CsNaBeF4 (cesium sodium beryllium fluoride) (space group No. 173) by SevenNet-0 (machine-learned potential) → elastic tensor component C44 12.41 GPa, Poisson's ratio from the Hill-averaged bulk and shear moduli 0.315, polycrystalline longitudinal elastic wave velocity vl 3.405 km/s, isotropic aggregate VS 1.768 km/s, Debye temperature from elastic constants 222.2 K
Bi2InGaO6 (bismuth indium gallium oxide) (space group No. 187) by SevenNet-0 (machine-learned potential) → elastic tensor component C44 61.80 GPa
HfMoN2 (space group P-3m1) by MACE-MPA-0 (machine-learned potential) → elastic tensor component C44 126.9 GPa, Poisson's ratio from the Hill-averaged bulk and shear moduli 0.306, polycrystalline longitudinal elastic wave velocity vl 6.100 km/s, isotropic aggregate VS 3.226 km/s, Debye temperature from elastic constants 478.9 K
SrAgSCl (space group No. 129) by SevenNet-0 (machine-learned potential) → elastic tensor component C44 4.05 GPa, Poisson's ratio from the Hill-averaged bulk and shear moduli 0.403, polycrystalline longitudinal elastic wave velocity vl 3.260 km/s, isotropic aggregate VS 1.313 km/s, Debye temperature from elastic constants 154.5 K